Formula	Space group	System	Functional	Result
Ag2GaAlO4	P-3m1	holes in the valence band	HSE06 with spin–orbit coupling	thermoelectric power at 300 K and a carrier density of 1e+18 cm⁻³ 779 μV K⁻¹; thermoelectric power at 300 K and a carrier density of 1e+19 cm⁻³ 580 μV K⁻¹; thermoelectric power at 300 K and a carrier density of 1e+20 cm⁻³ 382 μV K⁻¹; thermoelectric power at 300 K and a carrier density of 1e+21 cm⁻³ 186 μV K⁻¹
ordered CdSe0.5S0.5	P-4m2	electron transport	r2SCAN with spin–orbit coupling	thermoelectric power at 300 K and a carrier density of 1e+18 cm⁻³ -233 μV K⁻¹; thermoelectric power at 300 K and a carrier density of 1e+19 cm⁻³ -82 μV K⁻¹; thermoelectric power at 300 K and a carrier density of 1e+20 cm⁻³ -23 μV K⁻¹